Computed values

Ag3AsO4 in P-43n by DFT-PBE (remark: doubtful) => average of the 4 shortest interatomic distances from the As site 1.727 Å
ordered Ga<sub>0.75</sub>Al<sub>0.25</sub>As in Cm by DFT (LDA) => average of the 4 shortest interatomic distances from the As site 2.432 Å